DFT results

LiNbRhGa (F-43m) by MS1 => electron band mass 0.29 mₑ